Calculated properties

- In5GaAlP7 (R3m): SG4 (remark: doubtful: it includes the strain energy of another functional's geometry) formation enthalpy -0.21 eV atom⁻¹